formula; space group; system; functional; formation enthalpy [eV/atom]; measured
PrOs2Si2; I4/mmm; -; DFT-r2SCAN; -0.75; -
MgO2; R-3m; no spin; r2SCAN+rVV10; -1.84; MgO2 (Pa-3): formation enthalpy = -148.9 kcal/mol (298 K)
LiTi2IrSn2; I-42d, tetragonal; -; DFT-r2SCAN; -0.35; -
Ra2BaTeO6; R-3, rhombohedral; -; DFT-r2SCAN; -2.43; -
Ti2CuSb3; P-4m2, tetragonal; -; DFT-r2SCAN; -0.33; -
(SCl2)(POCl3); P21/m, monoclinic; -; r2SCAN+D4; -0.85; -
BeCrO2; P42/mmc, tetragonal; -; r2SCAN+U; -2.42; -
Ho4Ni2InGe4; C2/m, monoclinic; -; DFT-r2SCAN; -0.87; -
AlSeI; Pmn21, orthorhombic; -; DFT-PBE; -0.78; -
Fe2Ge; Pbcm, orthorhombic; -; DFT-r2SCAN; 0.12; -
ScIrSi; Pnma, orthorhombic; -; DFT-PBE; -1.14; -
CaRu2Si2; I4/mmm; -; DFT-PBE; -0.72; -
EuSO4·H2O; P1; -; DFT-r2SCAN; -1.89; -
K2Hg(NO3)4; I-42m, tetragonal; -; r2SCANh; -0.60; -
CaYb2WO6; P21/c, monoclinic; -; DFT-PBE; -2.78; -
O3-NaCoO2; -; ISPIN = 1; DFT-r2SCAN; -1.58; -
LuRu3B2; P6/mmm; -; DFT-PBE; -0.46; -
UIrSn2; C2/m; -; DFT-PBE; -0.20; -
HfNb2Al; P42/mmc, tetragonal; -; DFT-r2SCAN; -0.18; -
pyrophanite (MnTiO3); R-3, rhombohedral; -; DFT-r2SCAN; -2.83; formation enthalpy = -1360.1 kJ/mol, or -2.8193 eV/atom (pyrophanite, 298.15 K)
Sr2HfZrO6; Fm-3m, cubic; -; DFT-r2SCAN; -3.58; -
LiCrC; F-43m, cubic; -; DFT-PBE; 0.23; -
Ba3SrCuO5; Imm2; -; DFT-r2SCAN; -2.44; -
NaBiO3; R3c; -; DFT-r2SCAN; -1.23; -
MoPt2Zn; P4/mmm, tetragonal; -; DFT-r2SCAN; -0.47; -
AlTaO4; C2/m; -; DFT-HSE06; -3.06; -
RhBO3; R-3c, rhombohedral; -; DFT-r2SCAN; -1.76; -
Ba2NiIrO6; R-3m; -; DFT-r2SCAN; -1.92; -
Eu7Mn2S10; R-3m, rhombohedral; -; DFT-PBE; -1.72; -
TiGaGe; Cmcm, orthorhombic; -; DFT-r2SCAN; -0.45; -
orthorhombic CaHfO3; -; -; DFT-HSE06; -3.46; formation enthalpy = -433 kcal/mol (298 K)
BaBiAuTe3; Cmcm; -; r2SCAN+rVV10; -0.80; -